Calculated properties

| Formula | Symmetry | System | Functional | Remark | Result |
|---|---|---|---|---|---|
| Zr$_{2}$IrRu$_{3}$ intermetallic | No. 166 | - | DFT-LDA | doubtful: the average over energy may be far from the value at the Fermi level itself, and can even change the other way | density of states N(E) averaged over approximately E$_{F}$ ± 0.2 eV 1.126 states/eV per atom |
| MgNi$_{2}$Al intermetallic | No. 194 | - | hybrid DFT (HSE06) | - | density of states N(E) averaged over approximately E$_{F}$ ± 0.2 eV 0.389 states/eV per atom; G$_{Hill}$ 46.43 GPa; Young's modulus (Voigt–Reuss–Hill average) 120.8 GPa; energy per atom referenced to the P4/mmm structure 123.6 meV per atom; Poisson's ratio (Voigt–Reuss–Hill average) 0.301; longitudinal wave velocity of the polycrystalline aggregate 5.678 km/s |
| Ta$_{4}$TiNbFe$_{2}$ intermetallic | No. 123 | - | DFT (r2SCAN) | - | density of states N(E) averaged over approximately E$_{F}$ ± 0.2 eV 0.755 states/eV per atom; electron spin polarization in an energy window around E$_{F}$ 6.19 %; maximum local spin moment 1.576 μB; orbital magnetic moment of the most magnetic element 0.039 μB |
| AuCu$_{5}$ intermetallic | No. 189 | - | TM | - | density of states N(E) averaged over approximately E$_{F}$ ± 0.2 eV 0.313 states/eV per atom |
| rock-salt cadmium(II) telluride | - | - | AM05 | - | density of states N(E) averaged over approximately E$_{F}$ ± 0.2 eV 0.478 states/eV per atom; ⟨v$_{F}$⟩ 5.938 10⁵ m/s |
| RuRhCo2Al4 | I4/mmm | +1.5% biaxial strain in the (001) plane, other dimensions held | hybrid DFT (HSE06) | - | density of states N(E) averaged over approximately E$_{F}$ ± 0.2 eV 0.163 states/eV per atom; strain energy 8.437 meV per atom; mean in-plane normal stress in the tension-positive convention 7.071 GPa |
| Mn$_{2}$Ga$_{2}$Si (manganese gallium silicide) | No. 164 | -3% biaxial strain in the (0001) plane | DFT (PBEsol) | - | density of states N(E) averaged over approximately E$_{F}$ ± 0.2 eV 0.657 states/eV per atom; electron spin polarization in an energy window around E$_{F}$ 15.36 %; maximum local spin moment 1.644 μB; magneto-crystalline anisotropy energy per atom (positive values indicate an easy axis) 0.140 meV per atom; K$_{MCA}$ (> 0 for an easy axis) 1.710 MJ/m³; orbital magnetic moment of the most magnetic element 0.025 μB |
| Zr$_{2}$TiMoSi$_{4}$ (zirconium titanium molybdenum silicide) | No. 6 | - | rev-vdW-DF2 | - | density of states N(E) averaged over approximately E$_{F}$ ± 0.2 eV 0.580 states/eV per atom |
| YGe$_{2}$ (yttrium germanide) | No. 141 | -1% biaxial strain in the (001) plane | DFT (PBEsol) | - | density of states N(E) averaged over approximately E$_{F}$ ± 0.2 eV 0.345 states/eV per atom; strain energy 2.165 meV per atom; mean in-plane normal stress in the tension-positive convention -1.660 GPa |
| Y$_{2}$CuGe$_{6}$ (yttrium copper germanide) | No. 38 | +2% uniaxial strain along [010], other dimensions held | DFT (PBEsol) | - | density of states N(E) averaged over approximately E$_{F}$ ± 0.2 eV 0.242 states/eV per atom; strain energy 3.357 meV per atom; axial stress under uniaxial loading (tensile positive) 2.966 GPa |
| Hf2TaS5Te | P3m1 | +1.6% biaxial strain in the (0001) plane | DFT (r2SCAN) | - | density of states N(E) averaged over approximately E$_{F}$ ± 0.2 eV 0.359 states/eV per atom |
| NbSnS$_{2}$Se$_{2}$ | No. 12 | +1.5% shear strain between [010] and [001] | r2SCAN+D3(BJ) | - | density of states N(E) averaged over approximately E$_{F}$ ± 0.2 eV 0.418 states/eV per atom; strain energy 0.717 meV per atom; shearing stress (τ) 0.648 GPa |